With PBE0, we obtain for GeScBiTe$_{4}$ in I-4m2, tetragonal (remark: doubtful: it includes the strain energy of another functional's geometry) an energy of mixing from GeSc2Te4 and GeBi2Te4 in the I-4m2 structure of 24.03 meV/atom.